Computed values

compound & system & functional & remark & TS energy shift, covered minus clean surface, gas-referenced [eV] \\
\hline
reaction Ru(EtCp)(dmpd)* + O* → Ru(dmpd)* + cyclo[C(CH2CH3)(O)CHCHCHCH]* on Ru(0001) precovered with 5.0 O per nm² & 1.59 nm² cell, dmpd: 2,4-dimethylpentadienyl & rev-vdW-DF2 & this method missed its lab check on clean surfaces' barriers; a lower path, on which other bonds change too, may exist; DFT didn't follow the whole path; the clean surface's cell may differ in width; the clean surface's value is doubtful; it binds differently on the clean surface & 0.05 \\
reaction Mo(PhEt)2* → Mo(cyclo[C(CHCH3)CHCHCHCHCH])(PhEt)* + H* on Mo(110) precovered with 9.1 O per nm² & 1.75 nm² cell, PhEt: ethylbenzene & RPBE//rev-vdW-DF2 & it binds differently on the clean surface; the clean surface's cell may differ in width & 1.16 \\
reaction RhCl(CO)₂* + O* → RhCl(CO)* + CO₂* on Rh(111) precovered with 6.0 O per nm² & 1.01 nm² cell & optB88-vdW//rev-vdW-DF2 & the same calculation in rev-vdW-DF2 missed its lab check on clean surfaces' barriers; the layer rearranges into a higher form than its reference, and a lower one may exist; the barrier may be too low, as DFT didn't follow the whole path; the clean surface's value is doubtful & 1.27 \\